pristine platinum (111) surface, one impact of a neutral 6.8 eV Xe atom, polar angle of incidence 45°, impact parameters of 0.94 Å and 1.90 Å with respect to two first-layer Pt atoms, surface temperature 0 K; r²SCAN molecular dynamics (remark: not checked against measurements; one trajectory, not a mean); final number of broken substrate bonds: 0.00